crystal	symmetry	functional	remark	mean electronic dielectric constant ε∞	long-wavelength index of refraction (isotropic average)
tetragonal CaMgSi2P4	I-4	GGA-PBEsol	doubtful	10.60	3.256